Calculated properties

Ge1 Sc3 Te2 in C2/c; HSE06; mean density of states in a window of roughly ±0.4 eV centred on E<sub>F</sub>: 0.316 states/eV per atom
Ge1 Ni3 Pd3 Si2 in P31m, substitutional cobalt impurity at the silicon site, 1 in every 6 substituted; vdW-DF; mean density of states in a window of roughly ±0.4 eV centred on E<sub>F</sub>: 0.455 states/eV per atom; spin polarization around the Fermi energy: -25.55 %; net μ<sub>spin</sub> per cell: 3.057 μ_B; maximum atom-resolved spin moment: 1.994 μ_B